Task: estimate the HSE06 on r²SCAN geometries result for a Ga atom (bonded to 6 O at 1.92 to 2.22 Å) in InGaZnO4 in the amorphous phase (quenched, defect-free, sample ID 6) (remark: such values missed their lab check; a learned potential made the glass).
Answer: quadrupole coupling C_Q of ⁷¹Ga 12.5 MHz

Q: What does LAK on r²SCAN geometries give for a Ga atom (bonded to 4 O at 1.84 to 1.88 Å) in a-In–Ga–Zn–O with cation ratio In:Ga:Zn = 3:1:1 (quenched, defect-free, sample ID 3) (remark: such values missed their lab check; a learned potential made the glass)?
A: The quadrupole coupling C_Q of ⁷¹Ga is -17.6 MHz.

Q: What does LAK on r²SCAN geometries give for a Ga atom (with a share of the trapped electrons; neighbours O at 1.92, 1.95 and 2.05 Å; nearest metal In at 2.72 Å; 3.22 Å from the defect) at interstitial H (charge -1; as a hydroxyl; nearest metals Zn at 2.6 Å, In at 2.7 Å, In at 2.8 Å, In at 3.0 Å and Ga at 3.2 Å) in amorphous In-Ga-Zn oxide (In:Ga:Zn = 2:2:1) (remark: such values missed their lab check; a learned potential made the glass; metals trap two of the electrons, and in HSE06 such forms are almost never as stable as charge +1; includes a lasting rearrangement of the glass)?
A: The quadrupole coupling C_Q of ⁷¹Ga is -35.3 MHz and the field-gradient asymmetry η is 0.36.

Q: What does r2SCAN give for a Ga atom (bonded to 4 O; 3.86 Å from the defect) at interstitial H (charge -1; as H on metal; nearest metals Zn at 1.6 Å, Zn at 1.9 Å, Zn at 2.6 Å, Zn at 2.8 Å and Zn at 2.9 Å) in a-In–Ga–Zn–O with cation ratio In:Ga:Zn = 1:1:4 (remark: such values missed their lab check; a learned potential made the glass; usually not the lowest form at this charge; includes a lasting rearrangement of the glass)?
A: The quadrupole coupling C_Q of ⁷¹Ga is -21.6 MHz and the field-gradient asymmetry η is 0.50.

Q: What does r2SCAN give for a Ga atom (bonded to 5 O; 2.51 Å from the defect) at interstitial H (charge -1; as a hydroxyl; nearest metals Ga at 2.5 Å, Ga at 2.5 Å, Ga at 2.8 Å, Ga at 3.0 Å and Ga at 3.0 Å) in Ga2O3 in the amorphous phase (remark: such values missed their lab check; a learned potential made the glass; metals trap two of the electrons, and in HSE06 such forms are almost never as stable as charge +1; includes a lasting rearrangement of the glass)?
A: The quadrupole coupling C_Q of ⁷¹Ga is -19.3 MHz and the field-gradient asymmetry η is 0.87.

Task: estimate the HSE06 on r²SCAN geometries result for a Ga atom (bonded to 4 O at 1.81 to 1.92 Å) in amorphous gallium-zinc oxide (2:1 Ga:Zn) (quenched, defect-free, sample ID 1) (remark: such values missed their lab check; a learned potential made the glass).
Answer: quadrupole coupling C_Q of ⁷¹Ga 17.0 MHz

Q: What does LAK on r²SCAN geometries give for a Ga atom (bonded to 4 O at 1.83 to 1.86 Å) (the lower in coupling of 2 such) in amorphous gallium-zinc oxide (5:1 Ga:Zn) (quenched, defect-free, sample ID 2) (remark: such values missed their lab check; a learned potential made the glass)?
A: The quadrupole coupling C_Q of ⁷¹Ga is 9.4 MHz.

Q: What does r2SCAN give for a Ga atom (neighbours O at 1.82, 1.83 and 1.88 Å; H at 1.54 Å; nearest metal Ga at 2.95 Å; 1.54 Å from the defect) at an O vacancy holding one H (charge -1; as H on metal; the missing O was bonded to 1 In and 2 Ga; nearest metals Ga at 1.8 Å, Ga at 1.8 Å, In at 2.1 Å, Ga at 3.6 Å and Ga at 3.6 Å) in amorphous In-Ga-Zn oxide (In:Ga:Zn = 2:3:1) (remark: such values missed their lab check; a learned potential made the glass; it may ionize in a larger cell; metals trap two of the electrons, and in HSE06 such forms are almost never as stable as charge +1)?
A: The quadrupole coupling C_Q of ⁷¹Ga is -15.6 MHz and the field-gradient asymmetry η is 0.77.

Q: What does r2SCAN give for a Ga atom (bonded to 4 O; 3.00 Å from the defect) at an O vacancy (charge +2; the missing O was bonded to 1 In and 2 Ga; nearest metals In at 2.2 Å, Ga at 3.0 Å, Ga at 3.0 Å, Zn at 3.1 Å and Ga at 3.4 Å) in a-In–Ga–Zn–O with cation ratio In:Ga:Zn = 1:1:2 (remark: such values missed their lab check; a learned potential made the glass)?
A: The quadrupole coupling C_Q of ⁷¹Ga is 25.2 MHz and the field-gradient asymmetry η is 0.50.

Q: What does LAK on r²SCAN geometries give for a Ga atom (neighbours O at 1.82, 1.83 and 1.90 Å; H at 1.59 Å; nearest metal Ga at 3.07 Å; 1.59 Å from the defect) at an O vacancy holding one H (charge -1; as H on metal; the missing O was bonded to 2 In and 1 Ga; nearest metals In at 1.9 Å, Ga at 2.1 Å, In at 2.3 Å, Zn at 2.7 Å and Zn at 3.2 Å) in amorphous In-Ga-Zn oxide (In:Ga:Zn = 2:1:1) (remark: such values missed their lab check; a learned potential made the glass; it may ionize in a larger cell; metals trap two of the electrons, and in HSE06 such forms are almost never as stable as charge +1; the sign means little, as η is near 1)?
A: The quadrupole coupling C_Q of ⁷¹Ga is 14.9 MHz and the field-gradient asymmetry η is 0.91.

Task: estimate the LAK on r²SCAN geometries result for a Ga atom (with a share of the trapped electrons; neighbours O at 1.88, 1.91 and 1.95 Å; nearest metal Ga at 2.56 Å; 1.7 Å from the defect) at an O vacancy (charge 0; the missing O was bonded to 1 In and 2 Ga; nearest metals Ga at 1.7 Å, Ga at 1.7 Å, In at 2.5 Å, In at 2.9 Å and Ga at 3.2 Å) in amorphous In-Ga oxide (In:Ga = 1:1) (remark: such values missed their lab check; a learned potential made the glass).
Answer: quadrupole coupling C_Q of ⁷¹Ga 19.3 MHz and field-gradient asymmetry η 0.76

Task: estimate the LAK on r²SCAN geometries result for a Ga atom (bonded to 3 O and 1 H; to 4 O without the defect; 1.71 Å from the defect) at an O vacancy holding one H (charge +1; as H on metal; the missing O was bonded to 3 Ga; nearest metals Ga at 1.7 Å, Ga at 1.9 Å, Ga at 2.0 Å, Zn at 3.5 Å and Zn at 3.5 Å) in a-In–Ga–Zn–O with cation ratio In:Ga:Zn = 1:3:2 (remark: such values missed their lab check; a learned potential made the glass).
Answer: quadrupole coupling C_Q of ⁷¹Ga 33.7 MHz

Task: estimate the LAK on r²SCAN geometries result for a Ga atom (bonded to 4 O; 3.49 Å from the defect) at an O vacancy (charge +2; the missing O was bonded to 1 In, 1 Ga and 1 Zn; nearest metals Zn at 2.1 Å, Ga at 2.7 Å, In at 2.9 Å, Zn at 3.4 Å and Ga at 3.5 Å) in amorphous In-Ga-Zn oxide (In:Ga:Zn = 1:2:1) (remark: such values missed their lab check; a learned potential made the glass; includes a lasting rearrangement of the glass).
Answer: quadrupole coupling C_Q of ⁷¹Ga 9.8 MHz

Q: What does LAK on r²SCAN geometries give for a Ga atom (bonded to 4 O; 3.26 Å from the defect) at interstitial H (charge -1; as H on metal; nearest metals Zn at 1.8 Å, In at 1.9 Å, In at 2.8 Å, Zn at 3.1 Å and Ga at 3.3 Å) in a-In–Ga–Zn–O with cation ratio In:Ga:Zn = 3:1:2 (remark: such values missed their lab check; a learned potential made the glass; usually not the lowest form at this charge; the sign means little, as η is near 1)?
A: The quadrupole coupling C_Q of ⁷¹Ga is 13.9 MHz.

Task: estimate the HSE06 on r²SCAN geometries result for a Ga atom (bonded to 4 O at 1.79 to 1.89 Å) in amorphous In-Ga-Zn oxide (In:Ga:Zn = 4:2:3) (defect-free, quenched sample 6) (remark: such values missed their lab check; a learned potential made the glass).
Answer: quadrupole coupling C_Q of ⁷¹Ga 17.0 MHz

Task: estimate the HSE06 on r²SCAN geometries result for a Ga atom (bonded to 4 O; 3.47 Å from the defect) at an O vacancy (charge 0; the missing O was bonded to 3 In and 1 Ga; nearest metals Ga at 1.5 Å, In at 1.8 Å, In at 2.4 Å, In at 3.3 Å and Ga at 3.3 Å) in amorphous indium-gallium oxide (3:1 In:Ga) (remark: such values missed their lab check; a learned potential made the glass).
Answer: quadrupole coupling C_Q of ⁷¹Ga 21.3 MHz

Task: estimate the r2SCAN result for a Ga atom (bonded to 5 O at 1.84 to 2.25 Å) in amorphous indium-gallium oxide (1:5 In:Ga) (quenched, defect-free, sample ID 2) (remark: such values missed their lab check; a learned potential made the glass).
Answer: quadrupole coupling C_Q of ⁷¹Ga -19.1 MHz and field-gradient asymmetry η 0.69

Task: estimate the LAK on r²SCAN geometries result for a Ga atom (neighbours O at 1.92, 1.93, 1.96 and 1.99 Å; H at 1.62 Å; nearest metal Zn at 2.97 Å; 1.62 Å from the defect) at an O vacancy holding two H (charge 0; as two H on metals; the missing O was bonded to 1 Ga and 3 Zn; nearest metals Zn at 1.6 Å, Ga at 1.9 Å, Zn at 1.9 Å, Zn at 3.0 Å and Zn at 3.2 Å) in amorphous gallium-zinc oxide (1:2 Ga:Zn) (remark: such values missed their lab check; a learned potential made the glass; the sign means little, as η is near 1).
Answer: quadrupole coupling C_Q of ⁷¹Ga 16.6 MHz and field-gradient asymmetry η 0.95

Q: What does r²SCAN with semicore states give for a Ga atom (bonded to 4 O at 1.79 to 1.89 Å) in amorphous Ga-Zn oxide (Ga:Zn = 1:1) (defect-free, quenched sample 1) (remark: such values missed their lab check; a learned potential made the glass; the sign means little, as η is near 1)?
A: The quadrupole coupling C_Q of ⁷¹Ga is -20.9 MHz.

Task: estimate the r2SCAN result for a Ga atom (bonded to 6 O at 1.90 to 2.33 Å) in amorphous indium-gallium oxide (1:2 In:Ga) (quenched, defect-free, sample ID 2) (remark: such values missed their lab check; a learned potential made the glass).
Answer: quadrupole coupling C_Q of ⁷¹Ga 30.6 MHz and field-gradient asymmetry η 0.23

Q: What does HSE06 on r²SCAN geometries give for a Ga atom (bonded to 5 O; to 6 O without the defect; 2.30 Å from the defect) at an O vacancy (charge 0; the missing O was bonded to 1 In and 2 Ga; nearest metals Ga at 2.0 Å, In at 2.1 Å, Ga at 2.3 Å, In at 2.4 Å and In at 3.2 Å) in amorphous indium-gallium oxide (2:1 In:Ga) (remark: such values missed their lab check; a learned potential made the glass)?
A: The quadrupole coupling C_Q of ⁷¹Ga is -23.8 MHz.

Q: What does r²SCAN with semicore states give for a Ga atom (bonded to 4 O at 1.81 to 1.95 Å) in a-In–Ga–Zn–O with cation ratio In:Ga:Zn = 2:1:2 (quenched, defect-free, sample ID 4) (remark: such values missed their lab check; a learned potential made the glass)?
A: The quadrupole coupling C_Q of ⁷¹Ga is 23.0 MHz.

Q: What does r2SCAN give for a Ga atom (bonded to 4 O at 1.80 to 1.94 Å) in a-In–Ga–Zn–O with cation ratio In:Ga:Zn = 1:3:6 (quenched, defect-free, sample ID 1) (remark: such values missed their lab check; a learned potential made the glass)?
A: The quadrupole coupling C_Q of ⁷¹Ga is 26.6 MHz and the field-gradient asymmetry η is 0.70.